First-principles data

| Crystal | Case | Theory | Remark | Result |
|---|---|---|---|---|
| Sn-O bond breaking by HF(aq) in SnO₂ modeled as a Sn(OH)F₂-OSn(OH)₃ cluster | 3 further explicit waters, etchant at 1 mol/L, a path on which the metal first binds the new group | ωB97M-V/C-PCM//B3LYP-D4 | this method missed its lab check; includes the metal's uptake of water; the metal may hold too few waters; forms with a further bridge, which can be much lower, were left out | ΔG of the reactant complex vs. separated reactants (25 °C) -124.2 kJ mol⁻¹; G(TS1) − G(separated reactants) for Sn–F formation at 25 °C -82.9 kJ mol⁻¹; ΔG of the intermediate vs. separated reactants (bond intact, new ligand other than H2O on the metal, 25 °C) -176.2 kJ mol⁻¹; G_rel(TS2) at 25 °C (Sn–O bond rupture, isolated reactants = 0) -107.9 kJ mol⁻¹; relative Gibbs energy of the post-reaction complex (25 °C, separated reactants as zero) -136.5 kJ mol⁻¹ |
| aqueous Si–O bond cleavage by H2O, assisted by H₃PO₄, in the low-k organosilicate model cluster Si(CH₃)₂F-OSiH₃ | 3 further explicit waters, etchant at 1 mol/L, associative path | LC-ωPBE-D3(BJ)/SMD//B3LYP-D4 | this method missed its lab check | ΔG of the reactant complex vs. separated reactants (25 °C) 29.0 kJ mol⁻¹; G(TS1) − G(separated reactants) for Si–O formation at 25 °C 66.0 kJ mol⁻¹; free energy ΔG of the reaction intermediate referenced to infinitely separated reactants (adduct, 25 °C) 62.0 kJ mol⁻¹; G(TS2) − ΣG(isolated reactants) for Si–O bond breaking with 2 H transfers at 25 °C 86.0 kJ mol⁻¹; relative Gibbs energy of the post-reaction complex (25 °C, separated reactants as zero) 36.5 kJ mol⁻¹ |
| Al–N oxidation by H₂O₂(aq) in AlN modeled as the AlCl₂(H₂O)-NH₂ cluster | 3 further explicit waters, etchant at 1 mol/L, multistep oxidation | r2SCAN-D4/SMD//B3LYP-D4 | this method missed its lab check; includes the metal's uptake of water; the metal may hold too few waters | ΔG of the reactant complex vs. separated reactants (25 °C) -6.9 kJ mol⁻¹; G_rel of the Al–O bond-forming, H-transfer transition state TS1 (25 °C, zero at separated reactants) 39.8 kJ mol⁻¹; ΔG of the intermediate vs. separated reactants (bond intact, new ligand other than H2O on the metal, 25 °C) -4.4 kJ mol⁻¹; relative free energy of TS2 with respect to the isolated reactants (N-O formation, Al-N and O-O bond cleavage, transfer of 2 H, at 25 °C) 109.9 kJ mol⁻¹; relative Gibbs energy of the post-reaction complex (25 °C, separated reactants as zero) -103.5 kJ mol⁻¹ |
| Si–Si bond scission by HF₂⁻ in water for the silicon model cluster SiH(SiH₃)₂–SiH₃ | 1 further explicit water, etchant at 1 mol/L, associative path | ωB97M-V/SMD//B3LYP-D4 | this method missed its lab check; with so few waters the separated reactants lie too high, so the etchant seems too reactive | ΔG of the reactant complex vs. separated reactants (25 °C) 32.0 kJ mol⁻¹; G(TS1) − G(separated reactants) for Si–F formation at 25 °C 67.9 kJ mol⁻¹; free energy of intermediate 1 (adduct) at 25 °C with respect to the separated reactants 63.5 kJ mol⁻¹; Gibbs free energy of the second intermediate (bond cleaved, new group on the central atom) relative to the separated reactants at 25 °C 97.9 kJ mol⁻¹; relative Gibbs energy of the post-reaction complex (25 °C, separated reactants as zero) -55.7 kJ mol⁻¹ |
| HF- and H₃O⁺-induced rupture of the Si-O linkage in the Si(C₆H₅)(OH)₂-OSiH₃ cluster (a model of a low-k film or a silane monolayer) in aqueous solution | 3 further explicit waters, etchant at 1 mol/L, its parts already together, associative path | PBE0-D3(BJ)/SMD//B3LYP-D4 | this method missed its lab check | ΔG of the reactant complex vs. separated reactants (25 °C) 11.6 kJ mol⁻¹; Gibbs free energy of the first transition state (Si-F bond formation and 2 H transfers) relative to the separated reactants at 25 °C 56.5 kJ mol⁻¹; free energy of intermediate 1 (adduct) at 25 °C with respect to the separated reactants 27.9 kJ mol⁻¹; relative free energy of the second transition structure (H transfer) at 25 °C, with the sum of the isolated reactants set to zero 44.9 kJ mol⁻¹; G(INT2, adduct) − G(separated reactants) at 25 °C 42.6 kJ mol⁻¹; G_rel of the 3rd TS (H transfer, T = 25 °C, zero at separated reactants) 45.1 kJ mol⁻¹ |
| reaction of the OH⁻ anion with SiF₃–NHBH₂ (model compound for SiBN) that cleaves the Si–N linkage in water | 3 further explicit waters, etchant at 1 mol/L, associative path | PBE0-D3(BJ)/SMD//B3LYP-D4 | this method missed its lab check | ΔG of the reactant complex vs. separated reactants (25 °C) 25.4 kJ mol⁻¹; G_rel of the Si–O bond-forming, H-transfer transition state TS1 (25 °C, zero at separated reactants) 38.3 kJ mol⁻¹; free energy ΔG of the reaction intermediate referenced to infinitely separated reactants (adduct, 25 °C) -68.0 kJ mol⁻¹; G(TS2) − ΣG(isolated reactants) for Si–N bond breaking with 2 H transfers at 25 °C 20.9 kJ mol⁻¹; relative Gibbs energy of the post-reaction complex (25 °C, separated reactants as zero) -110.9 kJ mol⁻¹ |
| splitting of the silicon model compound SiF₃-SiH₂OH at the Si-Si bond by HF in water | 3 further explicit waters, etchant at 1 mol/L, associative path | LC-ωPBE-D3(BJ)/SMD//B3LYP-D4 | this method missed its lab check | ΔG of the reactant complex vs. separated reactants (25 °C) 22.3 kJ mol⁻¹; Gibbs energy of the first transition state relative to the separated reactants (Si-F forms, Si-O forms and H transfer, 25 °C) 53.4 kJ/mol; free energy ΔG of the reaction intermediate referenced to infinitely separated reactants (adduct, 25 °C) 33.7 kJ mol⁻¹; Gibbs free energy of TS2 (Si–Si cleavage with 3 H transfers) relative to the separated reactants at 25 °C 105.0 kJ mol⁻¹; relative Gibbs energy of the post-reaction complex (25 °C, separated reactants as zero) -110.9 kJ mol⁻¹ |
| In-O bond breaking by HF(aq) in In₂O₃ modeled as an In(OH)F(H₂O)-OIn(OH)₂(H₂O) cluster | 3 further explicit waters, etchant at 1 mol/L, a path on which the metal first binds the new group | PBE0-D3(BJ)/SMD//B3LYP-D4 | this method missed its lab check; includes the metal's uptake of water; the metal may hold too few waters; forms with a further bridge, which can be much lower, were left out | ΔG of the reactant complex vs. separated reactants (25 °C) -66.0 kJ mol⁻¹; G(TS1) − G(separated reactants) for In–F formation at 25 °C -23.5 kJ mol⁻¹ |
| aqueous oxidation of the Si-H bond of Si(OH)-H on an edge of a ten-atom cage cut from silicon and capped with H, as on a (100) face (a cluster model of silicon) by peracetic acid with HF | 3 further explicit waters, etchant at 1 mol/L, its parts already together, multistep oxidation | r2SCAN-D4/SMD//B3LYP-D4 | this method missed its lab check | ΔG of the reactant complex vs. separated reactants (25 °C) 14.8 kJ mol⁻¹; Gibbs free energy of the first transition state (Si-O bond formation and 2 H transfers) relative to the separated reactants at 25 °C 49.8 kJ mol⁻¹; free energy ΔG of the reaction intermediate referenced to infinitely separated reactants (adduct, 25 °C) 38.4 kJ mol⁻¹; relative Gibbs free energy of transition state 2 vs. separated reactants, H–O bond forming, Si–H and O–O bonds breaking and 4 H transfers, at 25 °C 54.7 kJ mol⁻¹; relative Gibbs energy of the post-reaction complex (25 °C, separated reactants as zero) -424.3 kJ mol⁻¹ |
| Si–Si bond scission by HF₂⁻ in water for the silicon model cluster SiF₃–Si(OH)₃ | 3 further explicit waters, etchant at 1 mol/L, associative path | PBE0-D3(BJ)/SMD//B3LYP-D4 | this method missed its lab check | ΔG of the reactant complex vs. separated reactants (25 °C) -2.1 kJ mol⁻¹; free energy of intermediate 1 (adduct) at 25 °C with respect to the separated reactants -20.3 kJ mol⁻¹; Gibbs free energy of TS2 (Si–F bond formation with H transfer) relative to the separated reactants at 25 °C 4.7 kJ mol⁻¹; G(INT2, adduct) − G(separated reactants) at 25 °C -5.1 kJ mol⁻¹; free energy of the third TS referenced to infinitely separated reactants (Si–Si breaks) at 25 °C 52.0 kJ mol⁻¹; Gibbs free energy of intermediate 3 (bond cleaved, new group on the central atom) relative to the separated reactants at 25 °C 39.8 kJ mol⁻¹ |
| reaction of the HF₂⁻ anion with Ge(OH)–OGeOH (model compound for GeO) that cleaves the Ge–O linkage in water | 3 further explicit waters, etchant at 1 mol/L, associative path | ωB97M-V/SMD//B3LYP-D4 | this method missed its lab check | ΔG of the reactant complex vs. separated reactants (25 °C) 29.2 kJ mol⁻¹; free energy of intermediate 1 (adduct) at 25 °C with respect to the separated reactants -15.6 kJ mol⁻¹; relative free energy of the second transition structure (H transfer) at 25 °C, with the sum of the isolated reactants set to zero -5.5 kJ mol⁻¹; G(INT2, adduct) − G(separated reactants) at 25 °C -21.2 kJ mol⁻¹; Gibbs energy of the third transition state relative to the separated reactants (2 Ge-O bonds form and Ge-O breaks, 25 °C) 31.2 kJ/mol; relative Gibbs energy of the post-reaction complex (25 °C, separated reactants as zero) -45.4 kJ mol⁻¹ |
| the aqueous cleavage of the Zr-O bond of Zr(OH)F2-OZr(OH)3 (a cluster model of ZrO2) by HCl | 3 further explicit waters, etchant at 1 mol/L, its parts already together, a path on which the metal first binds the new group | LC-ωPBE-D3(BJ)/SMD//B3LYP-D4 | this method missed its lab check; includes the metal's uptake of water; the metal may hold too few waters; forms with a further bridge, which can be much lower, were left out | ΔG of the reactant complex vs. separated reactants (25 °C) -100.6 kJ mol⁻¹; G(TS1) − G(separated reactants) for Zr–Cl formation at 25 °C -86.6 kJ mol⁻¹; ΔG of the intermediate vs. separated reactants (bond intact, new ligand other than H2O on the metal, 25 °C) -129.5 kJ mol⁻¹; G_rel(TS2) at 25 °C (Zr–O bond rupture, isolated reactants = 0) -75.5 kJ mol⁻¹; relative Gibbs energy of the post-reaction complex (25 °C, separated reactants as zero) -92.3 kJ mol⁻¹ |
| reaction of the HF₂⁻ anion with Si(OSiH₃)(OH)₂–OSiH₃ (model compound for SiO₂) that cleaves the Si–O linkage in water | no further explicit waters, etchant at 1 mol/L, associative path | ωB97M-V/C-PCM//B3LYP-D4 | this method missed its lab check; with so few waters the separated reactants lie too high, so the etchant seems too reactive | ΔG of the reactant complex vs. separated reactants (25 °C) -4.7 kJ mol⁻¹; G(TS1) − G(separated reactants) for Si–F formation at 25 °C 29.2 kJ mol⁻¹; free energy ΔG of the reaction intermediate referenced to infinitely separated reactants (adduct, 25 °C) 16.1 kJ mol⁻¹; Gibbs free energy of TS2 (Si–O bond cleavage with H transfer) relative to the separated reactants at 25 °C 33.3 kJ mol⁻¹; relative Gibbs energy of the post-reaction complex (25 °C, separated reactants as zero) 4.7 kJ mol⁻¹ |
| aqueous hydrolysis, with H₃PO₄ assisting, of the Si-O bond joining Si(OH)₃ and OSi(CH₃)₃ in a silylated-oxide or low-k-film cluster model | 3 further explicit waters, etchant at 1 mol/L, associative path | ωB97M-V/C-PCM//B3LYP-D4 | this method missed its lab check | ΔG of the reactant complex vs. separated reactants (25 °C) 19.9 kJ mol⁻¹; G_rel of the Si–O bond-forming, H-transfer transition state TS1 (25 °C, zero at separated reactants) 95.5 kJ mol⁻¹; free energy of intermediate 1 (adduct) at 25 °C with respect to the separated reactants 82.5 kJ mol⁻¹; Gibbs free energy of TS2 (2 H transfers) relative to the separated reactants at 25 °C 84.7 kJ mol⁻¹; G(INT2, adduct) − G(separated reactants) at 25 °C 87.9 kJ mol⁻¹; relative Gibbs energy of the post-reaction complex (25 °C, separated reactants as zero) 40.6 kJ mol⁻¹ |
| the aqueous oxidation of the Si-H bond of SiH(GeH3)2-H (a cluster model of SiGe) by peracetic acid with HF | 3 further explicit waters, etchant at 1 mol/L, its parts already together, one-step oxidation | r2SCAN-D4/SMD//B3LYP-D4 | this method missed its lab check | ΔG of the reactant complex vs. separated reactants (25 °C) 27.1 kJ mol⁻¹; G(TS) − G(separated reactants) at 25 °C for the step that forms Si–O and H–O, breaks Si–H and O–O and transfers 4 H 87.7 kJ mol⁻¹; relative Gibbs energy of the post-reaction complex (25 °C, separated reactants as zero) -387.1 kJ mol⁻¹ |
| aqueous-phase peracetic acid oxidation of the Si-Ge bond in a Si(GeH₃)(OH)F-GeH₃ cluster representing SiGe | 3 further explicit waters, etchant at 1 mol/L, multistep oxidation | PBE0-D3(BJ)/SMD//B3LYP-D4 | this method missed its lab check | ΔG of the reactant complex vs. separated reactants (25 °C) 17.2 kJ mol⁻¹; G_rel of the Si–O bond-forming, H-transfer transition state TS1 (25 °C, zero at separated reactants) 44.7 kJ mol⁻¹; free energy ΔG of the reaction intermediate referenced to infinitely separated reactants (adduct, 25 °C) 42.2 kJ mol⁻¹; G_rel of TS2 (Ge–O formation, Si–Ge and O–O scission, 25 °C, zero at isolated reactants) 54.5 kJ mol⁻¹; relative Gibbs energy of the post-reaction complex (25 °C, separated reactants as zero) -442.9 kJ mol⁻¹ |